First-principles data

We ran MS0 on a gold-for-germanium substitution (Au$_{\mathrm{Ge}}$) in Ti$_5$Ge$_3$ [P6$_3$/mcm] (1 in 12) (remark: doubtful: it includes the strain energy of another functional's geometry) and found that its substitution energy is 0.9 eV.
When Ge substituting for Sc in rock-salt ScS [Fm-3m] (1 in 16) is calculated with PET-MAD-S 1.6 (machine-learned potential), the substitution energy is 4.4 eV.
When a silicon-for-phosphorus substitution (Si$_{\mathrm{P}}$) in CdGePAs [Cc] (1 in 8) is calculated with MACE-MPA-0+D3(BJ) (machine-learned potential), the substitution energy is 0.8 eV.
When a phosphorus-for-tellurium substitution (P$_{\mathrm{Te}}$) (site 1 of 3) in TiPt$_2$Se$_3$Te$_3$ [P3m1] (1 in 12) is calculated with BEEF-vdW (remark: doubtful: it includes the strain energy of another functional's geometry), the substitution energy is 0.5 eV.
We ran r²SCAN on Cd substituting for Au (site 1 of 3) in Ni3Au5 [Cmmm] (1 in 20) and found that its substitution energy is -0.5 eV.
We ran r²SCAN on a gallium-for-boron substitution (Ga$_{\mathrm{B}}$) in Nb$_2$RuB$_2$ [P4/mnc] (1 in 16) and found that its substitution energy is 1.9 eV.
When a selenium-for-bromine substitution (Se$_{\mathrm{Br}}$) in RbZn$_2$BO$_3$Br$_2$ [R32] (1 in 8) is calculated with r2SCAN+D4, the substitution energy is 2.9 eV.
We ran rMS-RPBEl on an indium-for-silver substitution (In$_{\mathrm{Ag}}$) in Ag$_2$O$_3$ [Fdd2] (1 in 12) (remark: doubtful: it includes the strain energy of another functional's geometry) and found that its substitution energy is -3.3 eV.
When a lead-for-silver substitution (Pb$_{\mathrm{Ag}}$) in Ba$_4$Ag$_2$Ga [R$\bar{3}$m] (1 in 8) is calculated with MACE-MPA-0 (machine-learned potential), the substitution energy is -0.6 eV.
When Au substituting for In in AgInSe2 [R-3m] (1 in 7) is calculated with optB88-vdW (remark: doubtful: it includes the strain energy of another functional's geometry), the substitution energy is 1.2 eV.
We ran HSE06 on an arsenic-for-phosphorus substitution (As$_{\mathrm{P}}$) in Mo$_5$B$_2$P [Fmmm] (1 in 4) and found that its substitution energy is 1.1 eV.
We ran rVV10 on a strontium-for-indium substitution (Sr$_{\mathrm{In}}$) (3-fold site) in In$_3$Se$_4$ [R$\bar{3}$m] (1 in 12) (remark: doubtful) and found that its substitution energy is -2.3 eV.
When a lanthanum-for-yttrium substitution (La$_{\mathrm{Y}}$) in Mg$_3$Y$_3$RhCuZn [P3] (1 in 9) is calculated with MACE-MPA-0 (machine-learned potential), the substitution energy is 0.2 eV.
When In substituting for Mg (site 1 of 3) in Mg3Cd3S4Te2 [Cm] (1 in 9) is calculated with PBEsol, the substitution energy is 2.2 eV.
We ran r2SCAN+rVV10+SOC on a germanium-for-indium substitution (Ge$_{\mathrm{In}}$) in Ti$_5$In$_2$N$_3$ [R$\bar{3}$m] (1 in 8) (remark: doubtful: it includes the strain energy of another functional's geometry) and found that its substitution energy is -0.1 eV.
When Co substituting for Fe in Nb2V3Fe [R-3m] (1 in 4) is calculated with HSE06 (remark: doubtful: it includes the strain energy of another functional's geometry), the substitution energy is -0.4 eV.
When a selenium-for-chlorine substitution (Se$_{\mathrm{Cl}}$) (2-fold site) in TaOCl$_2$Br [C2/m] (1 in 12) is calculated with optPBE-vdW, the substitution energy is 2.5 eV.
We ran SevenNet-l3i5 (machine-learned potential) on Ag substituting for Cu in TaNb4Cu4Si4 [I4/m] (1 in 8) and found that its substitution energy is 0.8 eV.
When a sulfur-for-nitrogen substitution (S$_{\mathrm{N}}$) in LaIr$_2$B$_2$N [I4/mmm] (1 in 5) is calculated with LDA (remark: doubtful: it includes the strain energy of another functional's geometry), the substitution energy is 1.3 eV.
When Ge substituting for Al (next to 6 Ag and 4 Al) in YAg7Al5 [C2] (1 in 10) is calculated with optB88-vdW (remark: doubtful: it includes the strain energy of another functional's geometry), the substitution energy is 0.6 eV.
When a bromine-for-selenium substitution (Br$_{\mathrm{Se}}$) in TaMoS$_3$Se [R3m] (1 in 4) is calculated with rVV10, the substitution energy is 0.3 eV.
We ran vdW-DF3-opt2 on a silver-for-tantalum substitution (Ag$_{\mathrm{Ta}}$) in TaTe$_4$ [C2/c] (1 in 6) (remark: doubtful: it includes the strain energy of another functional's geometry) and found that its substitution energy is 2.7 eV.
We ran PET-OMat-S (machine-learned potential) on a phosphorus-for-nitrogen substitution (P$_{\mathrm{N}}$) (site 2 of 2) in Y$_5$ScN$_6$ [C2/m] (1 in 24) and found that its substitution energy is 2.1 eV.
We ran HSE06 on Si substituting for Al in MgLa2Al [P4/mmm] (1 in 8) (remark: doubtful: it includes the strain energy of another functional's geometry) and found that its substitution energy is -0.2 eV.
We ran HSE06 on a gallium-for-magnesium substitution (Ga$_{\mathrm{Mg}}$) in Ca$_2$MgAg$_4$Al$_3$ [P$\bar{4}$m2] (1 in 4) (remark: doubtful) and found that its substitution energy is 0.0 eV.
When a lithium-for-zinc substitution (Li$_{\mathrm{Zn}}$) (next to 2 Ag, 2 Ti and 8 Zn) in TiAgZn$_6$ [P4/mmm] (1 in 24) is calculated with PET-OMat-S (machine-learned potential), the substitution energy is -0.1 eV.
We ran PBEsol on a hydrogen-for-oxygen substitution (H$_{\mathrm{O}}$) in cubic SnO$_2$ [Pa$\bar{3}$] (1 in 16) and found that its substitution energy is 4.0 eV.
When a hafnium-for-lanthanum substitution (Hf$_{\mathrm{La}}$) (site 2 of 2) in La$_6$RuIr$_2$Rh [R3] (1 in 18) is calculated with optB88-vdW (remark: doubtful: it includes the strain energy of another functional's geometry), the substitution energy is 0.1 eV.
We ran MACE-MPA-0 (machine-learned potential) on a selenium-for-sulfur substitution (Se$_{\mathrm{S}}$) (site 5 of 5) in Cd$_4$Zn$_4$S$_5$Te$_3$ [P3m1] (1 in 15) and found that its substitution energy is -0.1 eV.
We ran HSE06 on an indium-for-iridium substitution (In$_{\mathrm{Ir}}$) in Ti$_3$IrO [I4/mcm] (1 in 8) and found that its substitution energy is 2.5 eV.
We ran HSE06 on a bismuth-for-molybdenum substitution (Bi$_{\mathrm{Mo}}$) (site 2 of 2) in TiMo$_2$TaSe$_8$ [Pmm2] (1 in 8) (remark: doubtful: it includes the strain energy of another functional's geometry) and found that its substitution energy is 2.8 eV.
We ran PBEsol on a lead-for-aluminum substitution (Pb$_{\mathrm{Al}}$) in ordered Hf$_{0.5}$Ti$_{0.5}$Al$_2$ [F$\bar{4}$3m] (1 in 32) (remark: doubtful) and found that its substitution energy is 2.3 eV.